Q: What does vdW-DF-cx give for Sb substituting for Ti in B11 TiAg in P4/nmm (1 in 16)?
A: The density of states within about 0.4 eV of the Fermi level is 0.634 states/eV per atom.

Q: What does r²SCAN give for Cu substituting for Co (site 3 of 3) in Co5Pd in P4/mmm (20% Cu)?
A: The density of states within about 0.4 eV of the Fermi level is 0.753 states/eV per atom, the spin polarisation near the Fermi level is -63.21 %, the net spin moment of the cell is 7.54 μB and the largest spin moment on one atom is 1.931 μB.

Task: estimate the GGA-PBEsol result for tetragonal intermetallic La3CoBi in #140.
Answer: density of states within about 0.4 eV of the Fermi level 0.785 states/eV per atom

Q: What does MACE-MPA-0+D3(BJ) (machine-learned potential) give for the neutral point defect Va_Hg in orthorhombic cadmium mercury zinc selenide Cd2HgZnSe4 in #38 (32-atom simulation cell, with respect to the elemental phases)?
A: The formation energy is 1.1 eV.

Task: estimate the N12 result for a (100) slab of tetragonal cadmium tin selenide Cd3SnSe4 in #121 (6.2 Å thick).
Answer: ionization potential 5.4 eV

Task: estimate the PBE0 result for orthorhombic Ge2Si in #20.
Answer: calculated widest gap near the Fermi level 1.802 eV and calculated gap between filled and empty levels 1.802 eV

Q: What does HSE give for a (0001) slab of hexagonal neptunium bromide NpBr3 in #176 (4.4 Å thick)?
A: The electron affinity is 3.0 eV.

Q: What does r²SCAN give for the neutral point defect Va_Sc in tetragonal intermetallic Sc2NiAg in #123 (periodic cell with 32 atoms)?
A: The density of states within about 0.4 eV of the Fermi level is 0.680 states/eV per atom.

Q: What does SevenNet-l3i5 (machine-learned potential) give for the point defect As_O (site 1 of 5) in orthorhombic barium titanium tin oxide Ba2TiSnO6 in #25 (on 1 of 24 sublattice sites)?
A: The substitution energy is 7.1 eV.

Task: estimate the r²SCAN result for tetragonal ordered Hf3In0.75Ga0.25 in #123.
Answer: density of states within about 0.4 eV of the Fermi level 0.784 states/eV per atom

Task: estimate the HSE result for the point defect Hf_Y in monoclinic yttrium phosphide YP5 in #11 (on 1 of 6 sublattice sites).
Answer: calculated widest gap near the Fermi level 0.638 eV and calculated gap between filled and empty levels 0.000 eV

Q: What does HSE give for a sheet of NiNb2S4Se2?
A: The density of states within about 0.4 eV of the Fermi level is 0.118 states/eV per atom.